Computed values

Within GGA-PBEsol, Ir self-diffusion along the coincidence interface of Ir(111) with Ti-terminated TiN(111) (surface cell ratio 16:13, misorientation 13.9°, ε1 = 0.8% and ε2 = 0.8% in TiN) (remark: the same calculation in r2SCAN missed its lab check; an idealized interface) is found to have an Ir SIA migration energy along [1̄01] of 3.00 eV and an Ir SIA migration energy along [12̄1] of 3.00 eV.